DFT results

* O_i at the asymmetric Σ27 GB of fcc Rh, (1 4̄ 1)/(1̄1 4̄ 5), θ = 35.4°, ML-potential energy ranking 2 of 146 (1 = lowest energy), solute loading 1.09 atoms per nm²: RPBE (remark: not checked against measurements) impurity segregation energy from the most stable site in the rhodium bulk (negative if the impurity is bound) -2.06 eV